First-principles data

Calculations on a Zn atom (bonded to 5 O; 3.62 Å from the defect) at an O vacancy holding one H (charge +1; as H on metal; the missing O was bonded to 2 In and 1 Zn; nearest metals In at 2.1 Å, In at 2.1 Å, Zn at 2.3 Å, Ga at 2.9 Å and Zn at 3.1 Å) in non-crystalline InGaZnO4 with DFT (r2SCAN) (remark: not checked against measurements; a learned potential made the glass; the structure isn't a minimum in HSE06; without the cell's charged background, about 0.2 eV higher per unit of positive charge; with the core hole its sign may differ) yield an initial-state Zn 1s binding energy relative to the average for zinc in the defect-free film of 0.14 eV and a defect-induced initial-state shift in the Zn 1s binding energy of the same atom of 0.10 eV.